Crystal & System & Functional & Remark & Result \\
\hline
(0001)-oriented β-Si$_3$N$_4$ with surface concentrations of 6.0 × 10¹⁴ NH$_2$/cm² and 6.0 × 10¹⁴ NH/cm² & N atom (in C2H7GaN; bonded to 2 H and Ga; accepting 2 H bonds from N, donating an H bond to N) of the adsorbed product of the step N-GaEt2* + NH3 → N-GaEt(NH2)* + C2H6 (earlier: GaEt3 binds at N-H and loses Et as C2H6), coverage = 0.67/nm2 & HSE06 ΔSCF on r2SCAN+rVV10 geometries & its lab check passed, but had no case like this; the product may have lower forms & binding energy E$_b$ of the nitrogen 1s level with respect to the vacuum level of the surface without adsorbates (calibrated to one measured line) 401.23 eV; N 1s chemical shift referenced to the substrate's own N 1s line 0.79 eV \\
dried amorphous SiO$_2$ surface with strained, exposed Si and a free OH density of 1.4 nm⁻² & N atom (bonded to H and 2 C, and to Si of the surface) of intact adsorbed HNMe2, coverage = 0.69/nm2 & HSE06 ΔSCF on r2SCAN+rVV10 geometries & its lab check passed, but had no case like this; one small patch, and a learned potential made the glass; the surface is metastable, as it has a lower form & binding energy E$_b$ of the nitrogen 1s level with respect to the vacuum level of the surface without adsorbates (calibrated to one measured line) 407.55 eV \\